Crystal, Space group, Case, Functional, Remark, Result
"indium gallium oxide (amorphous, 1 In per 5 Ga)", -, "O atom (bonded to 1 In and 2 Ga; 3.63 Å from the defect) at an O vacancy holding one H (charge -1; as H on metal; the missing O was bonded to 1 In and 2 Ga; nearest metals Ga at 1.3 Å, Ga at 1.8 Å, In at 2.4 Å, Ga at 3.1 Å and Ga at 3.6 Å)", LAK on r2SCAN geometries, "such values missed their lab check; a learned potential made the glass; the structure isn't a minimum in HSE06; it may ionize in a larger cell; metals trap two of the electrons, and in HSE06 such forms are almost never as stable as charge +1", quadrupole coupling C_Q of ¹⁷O 4.41 MHz
polar o-phase (Pca21) Hf0.5Zr0.5O2(001) with TaC(110) top and bottom contacts shorted together, -, "single-domain ordered-alloy slab with 8 cation planes, rock-salt-structured TaC strained to match it, abrupt contacts, P = 0 for cubic fluorite", HSE06 band edges on the r2SCAN+rVV10 line-up, this method missed its lab check, electron barrier (interface that the polarization points away from) 2.41 eV; electron barrier (interface that the polarization points toward) 1.20 eV; hole barrier (interface that the polarization points away from) 3.32 eV; hole barrier (interface that the polarization points toward) 4.53 eV
Ru, P63/mmc, "periodically ordered alloy containing 1 Co_Ru per 16 Ru lattice sites, modeled as electrically neutral Ru15Co in a P-6m2 cell", DFT (r2SCAN), good to about 1 Å³, volume change per Co atom (from the pure host) -2.6 Å³
adsorbed cyclo[CH2CH2CH2CH2CH2] on Al-terminated ZrAl3(110) in the D0₂₃ structure, -, -, optB88-vdW//rev-vdW-DF2, the same calculation in rev-vdW-DF2 missed its lab check on binding energies, harmonic free energy of adsorption at 10 Pa (200 °C) 0.65 eV; harmonic free energy of adsorption at 10 Pa (300 °C) 0.87 eV; harmonic free energy of adsorption at 10 Pa (400 °C) 1.09 eV
"hydroxylated α-Al2O3(0001), with 15.3 bridging OH per nm²", -, "reaction O-H* + TiCp(NMe2)3 → O-Ti(C5H5)(NMe2)2* + HNMe2 (first ligand exchange), 1.37 nm² cell", r2SCAN+rVV10, not checked against measurements, "adsorption energy before reaction (negative if bound) -1.04 eV; reaction energy (from the separated reactants to the separated products, at the best site found) -0.43 eV; reaction energy (from the separated reactants to the adsorbed products, before desorption) 0.40 eV"
bilayer of a-HfO2 on top of a-SiO2, -, Si atom (bonded to 4 O at 1.59 to 1.71 Å; 3.8 Å from the defect's centre; 0.9 Å into the amorphous SiO2 from the interface) at interstitial O (charge 0; 0.7 Å into the amorphous SiO2 from the interface) in a stack, HSE06 ΔSCF, atoms' shifts narrowly missed their lab check; one small model of the interface; includes a wider rearrangement of the stack; atoms move off their sites; the frozen core made Si's shifts 12% too large in test molecules, core-level Si 2p binding-energy shift (relative to the mean line inside the amorphous SiO2 without the defect) -0.47 eV
"indium zinc oxide (amorphous, 2 In per 1 Zn)", -, "In atom (bonded to 5 O; 2.73 Å from the defect) at an O vacancy (charge +2; the missing O was bonded to 3 In and 1 Zn; nearest metals In at 2.3 Å, Zn at 2.4 Å, In at 2.7 Å, In at 2.8 Å and In at 3.0 Å)", DFT (r2SCAN), "such values missed their lab check, which had only other elements; a learned potential made the glass; includes a lasting rearrangement of the glass", quadrupole coupling C_Q of ¹¹⁵In -306 MHz; field-gradient asymmetry η 0.07
reaction of Mo(CH2CHCH2)4 with CH3OH to form Mo(CH2CHCH2)3(CH3O) and CH3CHCH2 in the gas phase, -, -, transition-state theory with Eckart tunneling on ωB97M-V//ωB97X-D3(BJ), this method missed its lab check on rates, "log10 of the reaction probability per collision (100 °C, high-pressure limit) -14.8; log10 of the reaction probability per collision (200 °C, high-pressure limit) -12.8; log10 of the reaction probability per collision (300 °C, high-pressure limit) -11.4; log10 of the reaction probability per collision (400 °C, high-pressure limit) -10.4"
the gas-phase oxidative addition CoCl2 + SiH2Cl2 → CoH(SiHCl2)Cl2, -, -, PBE0-D3(BJ)//ωB97X-D3(BJ), "the same calculation in ωB97M-V missed its lab check on transition metals' reaction enthalpies; a species has a lower, rearranged form", reaction enthalpy at 298 K 206.5 kJ/mol
clean Ir(111), -, "band of the Zn-C stretch of CH2 bonded to C and Zn (one mode per cell) at the reacting site after the step ZnEt2 → ZnEt* + Et*, 1.0 nm² supercell", DFT-PBEsol, not checked against measurements; the product may have lower forms, "infrared intensity (per cell, field normal to the surface) 2.2 km/mol"
"HCl* + * → Cl* + H* on Al-terminated Ni2Al3(10-11), with * a surface site", -, -, rev-vdW-DF2, this method missed its lab check, activation barrier from the adsorbed reactant 0.01 eV; energy of the transition state relative to the gas-phase reactant -0.27 eV
"indium zinc oxide (amorphous, 5 In per 1 Zn)", -, "In atom (bonded to 7 O; 3.64 Å from the defect) at an O vacancy holding one H (charge +1; as H on metal; the missing O was bonded to 3 In and 1 Zn; nearest metals In at 2.1 Å, In at 2.2 Å, In at 2.6 Å, Zn at 3.3 Å and In at 3.4 Å)", DFT (r2SCAN), "such values missed their lab check, which had only other elements; a learned potential made the glass", quadrupole coupling C_Q of ¹¹⁵In 187 MHz; field-gradient asymmetry η 0.71
single Ta atom adsorbed on Cu(111) at a biaxial strain of −3%, -, -, r2SCAN+rVV10, -, distance to the nearest Cu atom (at its lowest site) 2.38 Å; height above the clean surface's outermost atom (at its lowest site) 1.83 Å; Bader charge (at its lowest site) 0.70 e; magnitude of its Hirshfeld spin moment (at its lowest site) 1.88 μB
beta-Si3N4, P63/m, "niobium at the silicon position (Nb_Si), charge -1, spin 1, about Cs symmetry, nucleus: Si with 4 N at 1.66 to 1.76 Å, 3.03 Å from the atom with the most spin, mean of 2 alike", hybrid DFT (HSE06), the isotropic part lacks core polarization, principal ²⁹Si hyperfine value (smallest in size) -13.4 MHz; principal ²⁹Si hyperfine value (middle in size) -15.0 MHz; principal ²⁹Si hyperfine value (largest in size) -16.8 MHz
baddeleyite-type HfO2, -, "carbon at the oxygen position paired with scandium at the hafnium position (C_O–Sc_Hf), charge +1, spin 1, on the O site with 3 Hf at a mean 2.08 Å, about C1 symmetry, nucleus: O with 3 Hf at 2.05 to 2.12 Å, 2.74 Å from the atom with the most spin", r2SCAN on HSE06 geometries, the ground state is unsure; in a test radical the isotropic part was over 25% off the all-electron value, isotropic ¹⁷O hyperfine coupling a -9.14 MHz; axial ¹⁷O hyperfine coupling b (A∥ = a + 2b) -4.13 MHz
Si-substituted wurtzite Al0.75Sc0.25N (cation-site fraction 6.25%) with compensating cation vacancies (cation-site fraction 2.08%), -, "(0001) film, εxx = εyy = -2%, single SQS cell (Al32Sc12Si3N48), lowest unconstrained switching pathway found, 48 f.u. switched", r2SCAN+rVV10, not checked against measurements, switching barrier 73.6 meV per formula unit
zinc-blende InP, -, "germanium at the phosphorus position (Ge_P), spin-1/2 center with charge 0 and roughly C1 symmetry", PBEsol on HSE06 geometries, sensitive to the k-mesh, net spin on all the Ge atoms 0.20 electrons; net spin on all the In atoms 0.16 electrons; net spin on all the P atoms 0.65 electrons
4H-SiC, P63mc, "B on Si's site next to C on Si's site, 4H polytype, charge 0, spin 1/2, on the quasi-cubic site of Si and the quasi-cubic site of Si, about C1 symmetry, nucleus: C with 4 Si at 1.88 to 1.90 Å, 2.94 Å from the atom with the most spin", hybrid DFT (HSE06), -, isotropic ¹³C hyperfine coupling a 14.4 MHz; axial ¹³C hyperfine coupling b (A∥ = a + 2b) 4.94 MHz; net spin on the atom (in its Voronoi cell) 0.043 electrons; net s spin on the atom (in its PAW sphere) 0.003 electrons; net p spin on the atom (in its PAW sphere) 0.025 electrons
reaction TiCpCl3(g) + 7/2 SiH3N(CH3)2(g) → TiSi2(s) + 7/2 CH3NCH2(g) + 3/2 SiCl2(g) + 5/2 C2H2(g) + 7 H2(g), -, -, ωB97M-V with measured sublimation enthalpies and rev-vdW-DF2's formation energy of the solid, this method missed its lab check, reaction enthalpy at 298 K 11.47 eV
bixbyite-structure Y2O3(111) fluorinated to 3.1 F per nm², -, "ligand transfer F* + Si(CH3)4 → CH3* + SiF(CH3)3, which hands CH3 to a top Y atom (originally bonded to 3 O and 3 F), surface unit cell of 1.94 nm²", RPBE//r2SCAN+rVV10, not checked against measurements; the reagent may bind far more strongly at the surface's O, adsorption energy before reaction (negative if bound) 0.24 eV
"Ge(110), with one H on each top Ge atom", -, "etch step (*Ge)(*GeH)GeBr2 + HBr(g) → (*Ge)GeBr3 + *GeH2 (HBr breaking the Ge-Ge chain bond; once the site has reacted with 1 HBr), 1.36 nm² cell", r2SCAN+rVV10, other bonds change too; so low a frequency is only rough, lower bound on the transition state's imaginary frequency 79 cm-1
gas-phase dissociative electron attachment e⁻ + Hf(iPr)(NMe2)3 → Hf(iPr)(NMe2)2 + NMe2⁻, -, -, B2GP-PLYP-D3(BJ)//ωB97X-D3(BJ), not checked against measurements, thermochemical threshold energy at 0 K 3.90 eV
the reaction SiH2Cl2* → SiHCl2* + H* on Ru/Si-terminated CsCl-type RuSi(110) precovered with 14.4 Si per nm², -, 0.97 nm² cell, RPBE//rev-vdW-DF2, it binds differently on the clean surface, "energy of the transition state less that on the clean surface, both relative to the gas 1.48 eV"
Ge4Se3S, P-1, "Si on Se's site, an ordered alloy, on the 2i site with 3 Ge neighbours at a mean 2.57 Å", DD-RSH-CAM, -, transition level above valence band (+2/0) 0.31 eV; transition level below conduction band (+2/0) 1.10 eV